Within DD-PBE0 on HSE06 geometries, the tin-manganese pair (Sn_Ga–Mn_Ga) in wurtzite gallium mononitride in P63mc (charge +1, spin 2, about C1 symmetry, nucleus: Ga with 4 N at 1.94 to 1.95 Å, 3.11 Å from the atom with the most spin) (remark: the isotropic part lacks core polarization) is found to have an isotropic hf interaction constant a of ⁶⁹Ga of 15.2 MHz and a ⁶⁹Ga anisotropic hyperfine parameter b (A∥ = a + 2b) of 0.99 MHz.